Calculated properties

When Zr$_{2}$Ti$_{2}$CN$_{3}$(11$\bar{2}$0) surface [R3m] (4.7 Å film) is calculated with PBEsol, the ⟨d$_{NN}$⟩ is 2.100 Å, the slab thickness d between the centres of the outermost atoms is 3.240 Å and the smallest interatomic separation is 2.035 Å.
We ran r2SCAN+rVV10 on a freestanding sheet of hafnium tin platinum sulfide HfSnPtS$_{6}$ [P312] (2 layers) and found that its ⟨d$_{NN}$⟩ is 2.440 Å, its out-of-plane distance between the outermost atoms is 8.836 Å and its average spacing between adjacent layers is 6.001 Å.
We ran r2SCAN on the (100) face of Sr-Sc-Pt-Zn compound SrScPt$_{2}$Zn [I$\bar{4}$m2] (4.2 Å film) and found that its ⟨d$_{NN}$⟩ is 2.622 Å, its slab thickness d between the centres of the outermost atoms is 2.498 Å and its smallest interatomic separation is 2.486 Å.
When the (11$\bar{2}$0) face of manganese tin fluoride Mn$_{2}$SnF$_{6}$ [P$\bar{3}$1m] (11.1 Å film) is calculated with HSE06, the ⟨d$_{NN}$⟩ is 2.089 Å, the slab thickness d between the centres of the outermost atoms is 10.38 Å and the smallest interatomic separation is 2.006 Å.